TlF (space group P4/nmm), at 0.5 GPa by LDA → lowest zone-center optical phonon frequency (negative if imaginary) 41.28 cm-1
HfTiAg (space group P4/nmm, #129) by PBEsol → lowest zone-center optical phonon frequency (negative if imaginary) 70.98 cm-1
Zr4STe7 (space group P3m1) by rVV10 → lowest zone-center optical phonon frequency (negative if imaginary) 10.56 cm-1
SrCaO4 (space group C2, #5) by r²SCAN → lowest zone-center optical phonon frequency (negative if imaginary) 132.0 cm-1, Tr(κ_L)/3 at room temperature 5.408 W m-1 K-1, κ_l,avg (300 K, no isotope scattering) 5.427 W m-1 K-1